We ran LAK ΔSCF on r²SCAN geometries on a Pt atom (bonded to 9 Pt at 2.69 to 2.84 Å; 2.7 Å from the defect's centre; in the electrode's outer plane) at F on O's site (2.4 Å into the monoclinic HfO2(010) from the electrode's outer plane) in a stack of m-HfO2(010) clad between Pt(111) electrode layers (remark: atoms' shifts narrowly missed their lab check; one small model of the interface) and found that its Pt 4f core-level shift (CLS) referenced to the same atom in the defect-free cell is -0.48 eV.